Simulation summary

transition-state theory on rev-vdW-DF2//r2SCAN+rVV10 (no better than guessing on published processes) predicts that the initial uptake of tetrakis(dimethylamido)hafnium after the inhibitor aniline (100 Pa; a full layer wherever it stays) on clean tungsten (110) versus OH-terminated amorphous InGaZnO4 (6.9 OH/nm²) (precursor pressure of 10 Pa) (remark: this method missed its lab check on sticking probabilities; first steps on ideal surfaces, not a film's selectivity; one patch of a glass that a learned potential made; the slab has a lower form; this approach missed its lab check on selectivity; uptake on InGaZnO4 is rough; uptake on W(110) is rough) has a log10 of the uptake rate on W(110) over that on InGaZnO4 (150 °C) of 33.9.